Calculations on Cs2HgGeTe4 (space group I-42m) with r2SCAN+rVV10 yield a crystallographic density D_x of 5.76 g/cc, a formation energy with respect to competing phases of 1 meV atom⁻¹ and a cohesive energy per atom of 2.71 eV atom⁻¹. Calculations on Cs3LaSb2O6 (space group P-3m1) with r2SCAN+rVV10 yield a crystallographic density D_x of 5.30 g/cc, a formation energy with respect to competing phases of -45 meV atom⁻¹ and a cohesive energy per atom of 4.62 eV atom⁻¹. With DFT (r2SCAN), we obtain for rhombohedral yttrium cyanamide (space group R-3c, No. 167) a crystallographic density D_x of 2.77 g/cc, a formation energy with respect to competing phases of 7 meV atom⁻¹ and a cohesive energy per atom of 6.37 eV atom⁻¹. Calculations on scheelite-type strontium tungsten oxide with DFT (r2SCAN) yield a crystallographic density D_x of 6.33 g/cc, a formation energy with respect to competing phases of -118 meV atom⁻¹ and a cohesive energy per atom of 6.39 eV atom⁻¹. In experiments on it, the density is 6.35 g/cm³ (scheelite, calculated from X-ray cell). Calculations on La2ThS5 (space group Pnma) with DFT (r2SCAN) yield a crystallographic density D_x of 5.70 g/cc, a formation energy with respect to competing phases of -40 meV atom⁻¹ and a cohesive energy per atom of 6.05 eV atom⁻¹. Calculations on Y2MgTe4 (space group Fd-3m) with r2SCAN+rVV10 yield a crystallographic density D_x of 4.86 g/cc, a formation energy with respect to competing phases of 12 meV atom⁻¹ and a cohesive energy per atom of 4.42 eV atom⁻¹. Calculations on Heusler Ni2MnSn (space group Fm-3m) with DFT (r2SCAN) yield a crystallographic density D_x of 8.85 g/cc, a formation energy with respect to competing phases of 14 meV atom⁻¹, a cohesive energy per atom of 4.16 eV atom⁻¹ and an electronic density of states at the Fermi level N(E_F) of 0.50 per eV per atom. With DFT-PBEsol, we obtain for tetragonal PtCaSi3 (space group I4mm, No. 107) a crystallographic density D_x of 6.11 g/cc, a formation energy with respect to competing phases of -33 meV atom⁻¹ and an electronic density of states at the Fermi level N(E_F) of 0.28 per eV per atom. With DFT (r2SCAN), we obtain for CaSb3O6 (space group R-3) a crystallographic density D_x of 5.25 g/cc, a formation energy with respect to competing phases of 237 meV atom⁻¹, a cohesive energy per atom of 4.32 eV atom⁻¹ and an electronic density of states at the Fermi level N(E_F) of 0.30 per eV per atom. With DFT (r2SCAN), we obtain for hexagonal PtSr2Si3 (space group P6/mmm, No. 191) a crystallographic density D_x of 5.47 g/cc, a formation energy with respect to competing phases of -48 meV atom⁻¹, a cohesive energy per atom of 4.70 eV atom⁻¹ and an electronic density of states at the Fermi level N(E_F) of 0.41 per eV per atom. With r2SCAN+D4, we obtain for trigonal cadmium diphosphide (space group P-3m1, No. 164) a crystallographic density D_x of 5.31 g/cc and an electronic density of states at the Fermi level N(E_F) of 0.309 per eV per atom. Experimentally, CdP2 (α, Pna21) has a density of 4.19 g/cm³ (single crystal, directly measured density). With DFT (r2SCAN), we obtain for KZn(SO4)F (space group C2/c) a crystallographic density D_x of 3.50 g/cc, a formation energy with respect to competing phases of 30 meV atom⁻¹ and a cohesive energy per atom of 4.14 eV atom⁻¹. With r2SCAN+rVV10, we obtain for orthorhombic Ta2Ba2O7 (space group Cmcm, No. 63) a crystallographic density D_x of 7.77 g/cc, a formation energy with respect to competing phases of 20 meV atom⁻¹ and a cohesive energy per atom of 7.08 eV atom⁻¹. With r2SCAN+U, we obtain for triclinic VTa4CaO12 (space group P1, No. 1) a crystallographic density D_x of 7.31 g/cc and a formation energy with respect to competing phases of 72 meV atom⁻¹. With DFT (r2SCAN), we obtain for tetragonal ZrMgLi (space group P4/nmm, No. 129) a crystallographic density D_x of 3.11 g/cc, a formation energy with respect to competing phases of 17 meV atom⁻¹, a cohesive energy per atom of 3.01 eV atom⁻¹ and an electronic density of states at the Fermi level N(E_F) of 0.52 per eV per atom. With DFT (r2SCAN), we obtain for orthorhombic IrTi3O (space group Cmcm, No. 63) a crystallographic density D_x of 8.71 g/cc, a formation energy with respect to competing phases of 0 meV atom⁻¹, a cohesive energy per atom of 6.39 eV atom⁻¹ and an electronic density of states at the Fermi level N(E_F) of 0.66 per eV per atom. Calculations on hexagonal ordered Ga0.5Al0.5Te (space group P-6m2, No. 187) with r2SCAN+rVV10 yield a crystallographic density D_x of 4.74 g/cc, a formation energy with respect to competing phases of 14 meV atom⁻¹ and a cohesive energy per atom of 3.37 eV atom⁻¹. Calculations on orthorhombic HfCa2O4 (space group Pbca, No. 61) with DFT (r2SCAN) yield a crystallographic density D_x of 5.57 g/cc, a formation energy with respect to competing phases of 37 meV atom⁻¹ and a cohesive energy per atom of 6.62 eV atom⁻¹. With r2SCAN+rVV10, we obtain for tetragonal BiAcLi (space group P4/nmm, No. 129) a crystallographic density D_x of 8.28 g/cc, a formation energy with respect to competing phases of 36 meV atom⁻¹, a cohesive energy per atom of 3.55 eV atom⁻¹ and an electronic density of states at the Fermi level N(E_F) of 0.19 per eV per atom. Calculations on tetragonal Zn4CuRh3 (space group I4/mmm, No. 139) with DFT (r2SCAN) yield a crystallographic density D_x of 10.05 g/cc, a formation energy with respect to competing phases of -2 meV atom⁻¹, a cohesive energy per atom of 3.68 eV atom⁻¹ and an electronic density of states at the Fermi level N(E_F) of 0.25 per eV per atom. Calculations on cubic TlZr3O (space group Pm-3m, No. 221) with DFT (r2SCAN) yield a crystallographic density D_x of 8.93 g/cc, a cohesive energy per atom of 5.52 eV atom⁻¹ and an electronic density of states at the Fermi level N(E_F) of 0.884 per eV per atom. With DFT (r2SCAN), we obtain for monoclinic sodium potassium niobate (space group Pm, No. 6) a crystallographic density D_x of 4.49 g/cc, a formation energy with respect to competing phases of 12 meV atom⁻¹ and a cohesive energy per atom of 5.93 eV atom⁻¹. Measurements on K0.5Na0.5NbO3 (alloy, Amm2) find a density of 4.46 g/cm³ (hot-pressed, dense ceramic). With r2SCAN+rVV10, we obtain for stannite HgCu2SiTe4 (space group I-42m, No. 121) a crystallographic density D_x of 6.53 g/cc, a formation energy with respect to competing phases of 0 meV atom⁻¹ and a cohesive energy per atom of 3.11 eV atom⁻¹. In the lab, it shows a density of 6.551 g/cm³ (stannite, 300 K, X-ray). With r2SCAN+rVV10, we obtain for tetragonal In4As3S (space group I-42m, No. 121) a crystallographic density D_x of 5.19 g/cc, a formation energy with respect to competing phases of 112 meV atom⁻¹, a cohesive energy per atom of 3.19 eV atom⁻¹ and an electronic density of states at the Fermi level N(E_F) of 0.25 per eV per atom. Calculations on hexagonal Rb3SeS2 (space group P-62m, No. 189) with r2SCAN+rVV10 yield a crystallographic density D_x of 3.13 g/cc, a formation energy with respect to competing phases of 11 meV atom⁻¹ and a cohesive energy per atom of 2.99 eV atom⁻¹. With r2SCAN+rVV10, we obtain for trigonal Ag7Pt5 (space group P-3m1, No. 164) a crystallographic density D_x of 15.02 g/cc, a formation energy with respect to competing phases of 2 meV atom⁻¹, a cohesive energy per atom of 4.43 eV atom⁻¹ and an electronic density of states at the Fermi level N(E_F) of 0.37 per eV per atom. Calculations on perovskite VSrO3 with DFT (r2SCAN) yield a crystallographic density D_x of 5.47 g/cc, a formation energy with respect to competing phases of -15 meV atom⁻¹, a cohesive energy per atom of 6.04 eV atom⁻¹ and an electronic density of states at the Fermi level N(E_F) of 0.27 per eV per atom. Calculations on RbLaCdTe3 (space group Cmcm) with r2SCAN+rVV10 yield a crystallographic density D_x of 5.32 g/cc, a formation energy with respect to competing phases of -5 meV atom⁻¹ and a cohesive energy per atom of 3.66 eV atom⁻¹. With r2SCAN+D4, we obtain for rhombohedral Al4Ag3 (space group R-3m, No. 166) a crystallographic density D_x of 6.30 g/cc, a formation energy with respect to competing phases of 16 meV atom⁻¹ and an electronic density of states at the Fermi level N(E_F) of 0.29 per eV per atom. Calculations on CaTa2B6 (space group Immm) with DFT (r2SCAN) yield a crystallographic density D_x of 7.78 g/cc, a formation energy with respect to competing phases of 136 meV atom⁻¹, a cohesive energy per atom of 6.64 eV atom⁻¹ and an electronic density of states at the Fermi level N(E_F) of 0.17 per eV per atom. Calculations on orthorhombic AlCuNb (space group Amm2, No. 38) with DFT (r2SCAN) yield a crystallographic density D_x of 7.00 g/cc, a formation energy with respect to competing phases of 50 meV atom⁻¹ and a cohesive energy per atom of 4.95 eV atom⁻¹. Calculations on LaOsO3 (space group Pnma) with DFT (r2SCAN) yield a crystallographic density D_x of 9.91 g/cc, a formation energy with respect to competing phases of 270 meV atom⁻¹, a cohesive energy per atom of 6.30 eV atom⁻¹ and an electronic density of states at the Fermi level N(E_F) of 0.33 per eV per atom.